hafnium niobium molybdenum nitride HfNbMo2N4 [P3m1]; vdW-DF3-opt1 (remark: doubtful: the average over energy may be far from the value at the Fermi level itself, and can even change the other way); density of states within about 0.2 eV of the Fermi energy: 0.526 states/eV per atom
BiAl2SbTe4 [P2/m], under 3 GPa pressure; TM; density of states within about 0.2 eV of the Fermi energy: 0.418 states/eV per atom
BaAsF [Cmcm]; HSEsol+SOC (remark: doubtful); density of states within about 0.2 eV of the Fermi energy: 0.154 states/eV per atom
Li4IrCu intermetallic [I422]; HSE06; density of states within about 0.2 eV of the Fermi energy: 0.205 states/eV per atom